First-principles data

Hf1 O1 in P6̄2m, no. 189 was studied in DFT (LDA), where its density of electronic states g(E) within roughly 0.2 eV on either side of the Fermi level equals 0.036 states/eV per atom.

Within DFT (LDA), La1 Nb1 O4 in Cmc2₁, no. 36 is found to have a formation energy of -3.4 eV/atom.

Ru6 Si4 Zr1 in P6̄m2, no. 187 was studied in DFT-HSE06, where its formation energy equals -0.7 eV/atom.

Ca1 Cu2 In1 S4 in I4̄2m, no. 121 was studied in PET-MAD-S 1.6 (machine-learned potential), where its lowest optical-branch frequency at the BZ center (negative for an imaginary mode) equals 73.18 cm-1.

Within TASK, CdMn4Se4Te in Cm (remark: not the ground state) is found to have a total magnetic moment per atom of 2.0 μ_B/atom.

KLi2VO4 in I-42m was studied in RPA@r2SCAN, where its formation energy equals -2.4 eV/atom.

Within DFT-r2SCAN, Ba2 Ca7 Mg2 Sr1 in I4mm, no. 107 is found to have a mean atomic volume of 44 Å³/atom.

Se4 Ti1 Zr1 in C2/m, no. 12 was studied in r2SCAN+rVV10, where its formation energy equals -1.4 eV/atom.

Within HSE12s, Sc4As3Se in Pm-3m is found to have a density of electronic states g(E) within roughly 0.2 eV on either side of the Fermi level of 0.185 states/eV per atom.

Within LAK, Mo2 S8 Ta1 W1 in P3m1, no. 156 (+1.5% biaxial (0001) strain at constant perpendicular cell length) is found to have a density of electronic states g(E) within roughly 0.4 eV on either side of the Fermi level of 0.176 states/eV per atom.

PbBiO2F in P21/m (-1.5% uniaxial strain along [001]) was studied in DFT-PBEsol (remark: without LO-TO splitting), where its top zone-centre optical mode equals 466 cm-1.

Within DFT-PBEsol, Bi1 Cs1 H1 Sc1 in P3m1, no. 156 (remark: doubtful) is found to have an orientationally averaged effective hole mass (harmonic average) of 0.966 m_e.

AlTiPt6 in P4/mmm was studied in DFT-HSE06, where its calculated band-gap energy equals 0.0 eV.

Al1 As5 Ga4 In1 P1 in Pmm2, no. 25 was studied in AM05, where its mean atomic volume equals 23 Å³/atom.

Within LDA (VWN), Ag2 Co1 Ni3 in P2/m, no. 10 is found to have a density of electronic states g(E) within roughly 0.2 eV on either side of the Fermi level of 1.278 states/eV per atom, a spin polarisation near the Fermi level of -71.38 % and a largest atomic spin magnetic moment of 1.782 μB.

Within DFT-HSE06, Ag1 Ni1 Ti2 in P4mm, no. 99 is found to have a mean atomic volume of 15 Å³/atom.

Au1 Ru1 Zn2 in Fm3̄m, no. 225 was studied in PBEsol+DMFT, where its highest long-lived on-site d-electron moment in the paramagnetic (PM) phase equals 0.129 μB, its largest equal-time local magnetic moment of any d shell equals 1.342 μB and its quasiparticle mass enhancement equals 1.225.

Within rev-vdW-DF2, Sn7Se5Te2 in R-3m (+6.75% shear strain between [11-20] and [0001]) is found to have a strain energy per atom of 18.39 meV/atom and a stress in shear of 2.910 GPa.

Within DFT-r2SCAN, D022 TaNi₃ (biaxial ε∥ = -2.4%, (001) plane) is found to have a density of electronic states g(E) within roughly 0.2 eV on either side of the Fermi level of 0.369 states/eV per atom, a Fermi velocity averaged over the Fermi surface of 4.519 10⁵ m/s, a strain energy per atom of 17.63 meV/atom and an avg. in-plane stress (+ = tension) of -10.06 GPa.

Within BEEF-vdW, Ga3 Ge2 Ni1 Sc3 in P6̄2m, no. 189 is found to have a formation energy of -0.6 eV/atom.

Cs2 Li1 Na1 O4 Zn2 in Cm, no. 8 was studied in DFT-r2SCAN, where its formation energy equals -1.5 eV/atom.

Within DFT-HSE06, Ga1 Ge3 Lu3 O14 Si1 in C2/m, no. 12 is found to have a calculated band-gap energy of 3.9 eV.

Br4 I2 Na2 Pt1 in P1̄, no. 2 was studied in HSE06+D3(BJ), where its bulk modulus B0 equals 18 GPa.

Hf1 Mo6 Nb1 in P4/mmm, no. 123 was studied in OFR2, where its density of electronic states g(E) within roughly 0.2 eV on either side of the Fermi level equals 0.613 states/eV per atom.